Simulation summary

RPA@r²SCAN predicts that Al2ZnSnN4 (Pm) (remark: doubtful: it includes the strain energy of another functional's geometry) has a formation energy from the elements of -0.78 eV per atom.

r²SCAN+D4 gives Cs2LaBiTe4 (P2/m) a formation energy from the elements of -1.23 eV per atom.